Simulation summary

| crystal | symmetry | method | wire-grid polarisation extinction ratio for 365 nm light [dB] | wire-grid polarizer transmittance at 365 nm [%] |
|---|---|---|---|---|
| RbRhPb4 | I4/mcm | Meep, on r2SCAN | 30.4 | 66 |